Computed values

1. cubic Ir (space group Fm-3m, #225), interstitial P atom, lowest-energy site, P coordinated by 6 Ir: r2SCAN minimum P-Ir distance 2.17 Å, P offset from the nearest ideal Ir position 1.93 Å